Task: estimate the LDA result for tetragonal NbO₄Ti [I4̄m2].
Answer: mean density of states in a window of roughly ±0.2 eV centred on EF 0.689 states/eV per atom and max. atomic spin moment ms 0.001 μB

Q: What does GGA-PBE give for PtTe [R-3m]?
A: The mean density of states in a window of roughly ±0.2 eV centred on EF is 0.474 states/eV per atom and the average Fermi velocity is 7.662 10⁵ m/s.

Task: estimate the r²SCAN result for a monoclinic NiPdSi₂(001) slab [P2₁/m] (5.8 Å thick layer).
Answer: mean density of states in a window of roughly ±0.2 eV centred on EF 0.508 states/eV per atom

Q: What does LDA give for rock-salt NTi?
A: The mean density of states in a window of roughly ±0.2 eV centred on EF is 0.389 states/eV per atom and the average Fermi velocity is 7.495 10⁵ m/s.